First-principles data

## Na4ReN3 [Cc]
r2SCAN results
formation energy from the elements: -0.43 eV per atom

## RbGdO2 [R-3m]
r2SCAN results
root-mean-square displacement of Rb along one axis at 0 K: 0.047 Å
root-mean-square displacement of Gd along one axis at 0 K: 0.031 Å
root-mean-square displacement of O along one axis at 0 K: 0.059 Å

## GaAlS3 [Cmc21], at T = 600 K
r²SCAN+rVV10 results
50% thermal conductivity accumulation frequency: 58 1/cm
90% thermal conductivity accumulation frequency: 144 1/cm

## BiGeSbO6 [P-31c], at T = 600 K
r2SCAN results
κ_L ∥ a (within one 100 nm grain): 3.1 W/(m·K)
lattice thermal conductivity κ_L of an individual 100 nm crystallite along the b axis: 3.1 W/(m·K)
phonon thermal conductivity in the c direction inside one 100 nm grain: 2.3 W/(m·K)

## NiGe(BO3)2 [R-3]
r²SCAN+U results
specific heat at constant volume at 298 K: 0.595 J/g·K

## Fe3Ge2O8 [P21/c], at T = 600 K
r²SCAN+U results
lattice contribution to the thermal conductivity: 3.6 W/(m·K)
isotopically pure lattice thermal conductivity: 3.6 W/(m·K)
lattice thermal conductivity at a crystallite size of 100 nm: 2.8 W/(m·K)
thermal diffusivity α (lattice only): 1.1 mm²/s
ρc_v: 3.39 MJ/(m³ K)
heat-capacity-weighted anharmonic linewidth (% of frequency): 3.7

## Ba2CaS3 [Immm], Ca 2p core level, reference: calcium, in space group 225
r2SCAN results
E_B measured from E_VBM: 345.34 eV
XPS chemical shift: -0.86 eV
initial-state contribution to the core-level shift: -2.68 eV
final-state contribution to the core-level shift: 1.82 eV

## InTi4N3 [P63/mmc]
r2SCAN results
relative increase in electrical resistivity with temperature at 300 K: 0.45 % per K
ρ(77 K): 4.5 μΩ·cm
300 K resistivity of a 8 nm line along the most conductive of the three axes: 96 μΩ·cm
300 K current-weighted mean free path of conduction electrons: 8.1 nm
transport relaxation time τ_tr (Drude model, 300 K): 26 fs
electronic part of the thermal conductivity at 300 K derived from the electrical resistivity via the W–F law: 11 W/(m·K)